We ran vdW-DF3-opt1 on Se substituting for N (site 1 of 3) in TaW4N5 (space group P-6m2) (1 in 20) (remark: doubtful: the cells may differ in a second way, such as a distortion that only some of them made, so their differences needn't come from the stated change) and found that its DOS within ~0.4 eV of E_F is 0.420 states/eV per atom.
When a neutral Ta-site vacancy (V_Ta) in tetragonal TaWCr₂ (space group P4/mmm) (supercell of 32 atoms) is calculated with r²SCAN+rVV10, the DOS within ~0.4 eV of E_F is 0.788 states/eV per atom.
When a neutral Pd-on-Bi antisite in Mg2PdBi (space group P4/mmm) (32-atom cell) is calculated with DFT-PBEsol, the DOS within ~0.4 eV of E_F is 0.353 states/eV per atom.
We ran HISS on TiSn3S6Te2 (space group P3m1) and found that its DOS within ~0.4 eV of E_F is 0.126 states/eV per atom.
We ran r²SCAN+D3(BJ)-ATM+SOC on trigonal PtTiNb₂S₈ (space group P3m1) and found that its DOS within ~0.4 eV of E_F is 0.367 states/eV per atom.
When monoclinic Co₂Pt₅Ni₅ (space group C2/m) is calculated with DFT-HSE06 (remark: doubtful: the cell isn't fully relaxed), the DOS within ~0.4 eV of E_F is 0.366 states/eV per atom, the spin polarization around the Fermi energy is -36.70 % and the largest local magnetic moment (spin contribution) is 2.396 Bohr magnetons.
We ran AM05 on hexagonal MoAl₅ (space group P6₃22) and found that its DOS within ~0.4 eV of E_F is 0.193 states/eV per atom.
When Hf-site Ti (Ti_Hf) (14-fold site) in cubic Hf₄O (space group Pm3̄m) (1/32 substitution) is calculated with DFT-r2SCAN, the DOS within ~0.4 eV of E_F is 0.675 states/eV per atom.